DFT results

CdBe6S7 (cadmium beryllium sulfide) [R3m]
functional: HISS
m_e*: 0.39 m_0

AlPSiS [P3m1]
functional: DFT (LDA)
m_e*: 0.47 m_0